{"formula": "cubic LaScFe4", "sg": "#216", "xc": "GGA-PBE", "net magnetization [μB/atom]": 1.13}
{"formula": "orthorhombic IrPtCuAl3", "sg": "#47", "xc": "GGA-PBEsol", "volume [Å³/atom]": 16.1}
{"formula": "WMoS4", "case": "sheet, +0.75% biaxial strain in its plane", "xc": "GGA-PBE", "electron affinity χ [eV]": 4.20}
{"formula": "trigonal Al2AsBi", "sg": "#156", "xc": "PET-MAD-S 1.6 (machine-learned potential)", "lowest optical-branch frequency at the BZ center (negative for an imaginary mode) [cm^-1]": 57.16}
{"formula": "cubic MnAu", "sg": "#221", "case": "on the lattice of MnZn", "xc": "GGA-PBE", "stiffness matrix element C12 [GPa]": 286.4, "stiffness matrix element C44 [GPa]": 147.5, "maximum local spin moment [Bohr magnetons]": 3.465, "Hill-averaged Poisson ratio": 0.421, "experiment": "unstrained MnAu (phase not stated): ordered moment = 4.6 μB (for Mn, neutron diffraction)"}
{"formula": "tetragonal LuSc4N5", "sg": "#87", "xc": "GGA-PBEsol", "remark": "doubtful", "stiffness matrix element C44 [GPa]": 164.9, "Hill-averaged Poisson ratio": 0.187, "v_L (polycrystal) [km s⁻¹]": 8.314, "speed of sound (shear waves, polycrystal) [km s⁻¹]": 5.159, "elastic Debye temperature θ_D [K]": 749.9}
{"formula": "monoclinic ZnTiWO6", "sg": "#8", "xc": "DFT-LDA", "lattice constant a [Å]": 9.495, "unit-cell parameter b [Å]": 3.697, "unit-cell parameter c [Å]": 6.363, "density ρ [g/cm3]": 6.405, "mean nearest-neighbour (NN) spacing [Å]": 1.822, "β angle of the conventional unit cell [deg]": 114.2}
{"formula": "hexagonal Au2AgSn", "sg": "#187", "xc": "GGA-PBE", "formation energy [eV per atom]": -0.03}